* fluorinated bixbyite In2O3(111) with 3.4 bridging F per nm², recoil ejection of F from the surface, velocity given to the outermost F atom at 50° from the outward normal, random unshadowed azimuth, F-In bonds to the surface: 2, 1.78 nm² cell, T = 0 K: DFT (r2SCAN) ⟨d(F-In)⟩ to the surface before the kick 2.25 Å, initial Bader charge of the F recoil atom -0.78 e, average net atomic charge (Bader) per In atom bonded to it before the recoil is applied 1.98 e